Simulation summary

We ran AM05 on TlPbIBr₂ (Cmc2₁, No. 36) and found that its formation energy is -1.0 eV/atom. We ran HSE06 on Zn₂CdHg₂Se₂Te₃ (P1, No. 1) (ordered P1 structure with 59% unlike-atom pairs) (remark: doubtful: it includes the strain energy of another functional's geometry) and found that its energy relative to the Cm order with 54% unlike pairs is 0.060 meV/atom. When HgCdS2 (R3m) (on the lattice of HgZnS2) is calculated with PBEsol (remark: doubtful: the gap is so narrow that the bands may be inverted), the hole mass (harmonic mean over directions) is 0.112 m_e. We ran EAM (force field) on Pd₂CoNi₄ (Imm2, No. 44) and found that its lowest optical phonon at the zone centre (negative if imaginary) is 65.90 cm⁻¹. When Ti₂MnNi₂CoAl₂ (P4̄m2, No. 115) (in the unit cell of Ti₂MnRh₂CoAl₂) is calculated with HSE06, the calculated band gap is 0.0 eV. When Nb₂WSi₃C₆ (P3m1, No. 156) is calculated with LAK, the volume is 12 Å³/atom. We ran HSE06+D3 on C18H10I2N2 (P21/c) and found that its density is 2.232 g/cm³, its mean distance to the nearest neighbour is 1.230 Å, its lattice constant a is 15.69 Å, its lattice constant b is 5.814 Å, its lattice constant c is 8.389 Å and its β of the conventional cell is 98.88 °. We ran MACE-MPA-0 (machine-learned potential) on Cr2Fe3Co2 (Cm) (remark: doubtful: it relaxed to a cell whose proportions differ from the given one's by over 8%) and found that its shear modulus (Hill average) is 75.72 GPa, its Young's modulus (Hill average) is 198.9 GPa, its Poisson's ratio (Hill average) is 0.313, its longitudinal speed of sound in a polycrystal is 5.880 km/s, its transverse speed of sound in a polycrystal is 3.065 km/s and its elastic Debye temperature is 452.9 K. We ran PBEsol on TiV₂NiSi₂ (R3̄m, No. 166) and found that its volume is 15 Å³/atom. We ran MACE-MPA-0 (machine-learned potential) on WNiP (P6̄2m, No. 189) (ε_[0001] = -1.2%, uniaxial) and found that its volume is 12 Å³/atom. We ran HSE06 on ordered InAs₀.₂₅Sb₀.₇₅ (Fmm2, No. 42) and found that its calculated band gap is 0.2 eV. When As2STe2 (P2/m) is calculated with HSE06+D3(BJ), the calculated smallest direct gap is 0.575 eV. We ran HSEsol on Sc₄RuCo (I422, No. 97) (at 4 GPa) and found that its bulk modulus is 117 GPa. We ran r²SCAN on LuPdAl (Pnma, No. 62) (+3% uniaxial deformation along [001], cell otherwise fixed) and found that its calculated band gap is 0.0 eV. When Mg₃CrO₆ (R3, No. 146) is calculated with DD-r2SCANH, the calculated band gap is 1.7 eV. We ran LDA on AlGaO₃ (R3c, No. 161) (remark: doubtful: it includes the strain energy of another functional's geometry) and found that its formation energy is -2.8 eV/atom. When Pd₃Co₅ (Pmm2, No. 25) is calculated with r²SCAN, the density of states within about 0.2 eV of the Fermi level is 0.605 states/eV per atom, the spin polarisation near the Fermi level is -58.16 % and the largest spin moment on one atom is 2.075 μB. We ran r²SCAN on Rb₂KAu₃Bi₂ (R3̄m, No. 166) and found that its mean electron effective mass is 0.32 m_e. When NaWF₆ (Fm3̄m, No. 225) is calculated with BLYP (remark: doubtful: the average over energy may be far from the value at the Fermi level itself, and can even change the other way), the density of states within about 0.2 eV of the Fermi level is 1.902 states/eV per atom. When CoSnCl₆ (R3̄, No. 148) is calculated with r²SCAN, the calculated band gap is 1.5 eV. We ran PBEsol+DMFT on MnGa₂Al₆ (P6̄2m, No. 189) (ordered P6̄2m structure with 0% unlike-atom pairs) and found that its calculated band gap is 0.0 eV. When Ni₂Ti₃O₈ (C2/m, No. 12) is calculated with r²SCAN, the density is 4.697 g/cm³, the mean distance to the nearest neighbour is 1.935 Å, the lattice constant a is 9.338 Å, the lattice constant b is 5.893 Å, the lattice constant c is 5.011 Å and the β of the conventional cell is 94.23 °. We ran r²SCAN on CaCu₂S₂ (P3̄m1, No. 164) and found that its formation energy is -1.1 eV/atom. We ran r²SCAN on Pd₃Mg₇ (Im3̄m, No. 229) and found that its density is 4.104 g/cm³, its mean distance to the nearest neighbour is 2.706 Å, its lattice constant a is 9.252 Å and its mean distance from the Mg site to its first shell of neighbours is 2.799 Å. When As (Pm-3m) is calculated with r²SCAN (remark: doubtful), the density of states within about 0.4 eV of the Fermi level is 0.246 states/eV per atom. We ran OFR2 on TaVCo₆ (Pmm2, No. 25) (remark: doubtful) and found that its net magnetic moment is 0.6 μB/atom. We ran HSE06 on CaSnS2 (P4/nmm) (started as P21/m) and found that its formation energy is -1.3 eV/atom. When HfTiIn₄Al₆ (I4̄2m, No. 121) is calculated with r²SCAN, the density is 5.938 g/cm³, the mean distance to the nearest neighbour is 2.798 Å, the lattice constant a is 5.821 Å, the lattice constant c is 13.99 Å and the mean distance from the In site to its 9 nearest neighbours is 2.971 Å. We ran MACE-MPA-0 (machine-learned potential) on Cu2CoCl4 (I-42m) (remark: without LO-TO splitting) and found that its highest zone-center phonon frequency is 261 cm-1. We ran PET-OMat-S (machine-learned potential) on Fe₁₃Ni (Amm2, No. 38) ((100) biaxial strain, ε = -0.75%) and found that its energy relative to the unstrained cell is 1.292 meV/atom and its mean in-plane stress, positive in tension is -2.751 GPa. When chlorothiazide (C₇H₆ClN₃O₄S₂) (P1, No. 1) ((001) biaxial strain, ε = +1.5%) is calculated with r2SCAN+D3(BJ)-ATM, the energy relative to the unstrained cell is 0.376 meV/atom and the mean in-plane stress, positive in tension is 0.346 GPa. We ran r2SCAN+D3(BJ) on C₄H₈N₂O₂Se (P1̄, No. 2) (biaxially strained by +1% in the (010) plane, cell otherwise fixed) (remark: doubtful: the cell may not be fully relaxed) and found that its mean electron effective mass is 3.68 m_e.